First-principles data

Ti₆Co₂NiPd₃ (Cmmm, orthorhombic) by r2SCAN+rVV10 -> electronic density of states near the Fermi level (within about 0.4 eV) 1.125 states/eV per atom
IrCo₄Ag₃ (P3m1, trigonal) by PBEsol -> bulk modulus B0 188 GPa
In₂GaAl₂As₅ (C2, monoclinic), (100) face, 13.9 Å film by HSE06 -> calculated band gap 1.63 eV
RuPd₅GeSi₂ (Amm2, orthorhombic), (110) face, 6.9 Å film by r2SCAN+SOC (remark: doubtful: it includes the strain energy of another functional's geometry) -> surface formation energy 1.57 J m-2
Ti₂WTa₂C₅ (R3̄m, rhombohedral), neutral tantalum monovacancy, 40-atom cell by rMS-RPBEl -> electronic density of states near the Fermi level (within about 0.4 eV) 0.256 states/eV per atom
CsLi₃Ta₂Nb₂S₁₂ (C2/m, monoclinic) by HSE06 -> avg. distance from Ta to its 6 NNs 2.434 angstrom, avg. distance from Nb to its 6 NNs 2.438 angstrom
Ag₉Cu (P4/m, tetragonal), (110) face, 13.5 Å film by PBEsol -> electronic density of states near the Fermi level (within about 0.2 eV) 0.287 states/eV per atom
Sc₈As₃PSb₄ (I4/mmm, tetragonal) by r2SCAN+SOC -> electronic density of states near the Fermi level (within about 0.4 eV) 0.135 states/eV per atom, E_mix (ref. Sc₂AsSb and Sc₂PSb, both P4/mmm) -0.395 meV per atom
MgTiCuIn (P4mm, tetragonal), (110) face, 10.7 Å film by PBEsol -> electronic density of states near the Fermi level (within about 0.2 eV) 0.958 states/eV per atom
Au2CuIn (I4/mmm), (100) surface, 4.2 Å film by LDA -> electronic density of states near the Fermi level (within about 0.2 eV) 0.384 states/eV per atom
SrHOCl (P6₃mc, hexagonal), (112̄0) face, 8.2 Å film by r2SCAN+D4 -> conduction band minimum below the vacuum level 1.26 eV
fergusonite lutetium niobate (C2/c, monoclinic), phosphorus-on-oxygen substitution (3-fold site), 1 in 16 by HSE06 -> calculated maximum gap around the Fermi energy 1.429 eV, calculated energy gap between occupied and unoccupied states 1.429 eV, net μ_spin per cell 1 Bohr magnetons, highest spin moment of any atom 0.428 Bohr magnetons
Cu₄Al₃GaO₈ (C2/m, monoclinic) by r²SCAN -> cell volume per atom 10.2 Å³/atom
WCr, (001)-oriented film, about 12 Å thick, with Mo for the outermost W by LDA -> electronic density of states near the Fermi level (within about 0.2 eV) 0.948 states/eV per atom
Ti₄SnTe₈ (R3̄m, rhombohedral), neutral interstitial carbon, 26-atom cell by r2SCAN+D3(BJ) (remark: doubtful: the moment doesn't fit the electron count, so bands are partly filled on this k-mesh) -> net μ_spin per cell 0.667 Bohr magnetons, highest spin moment of any atom 0.474 Bohr magnetons
Cd₂Zn₃S₄Se (I4̄m2, tetragonal), (100) face, 3.9 Å film by AM05 -> conduction band minimum below the vacuum level 3.05 eV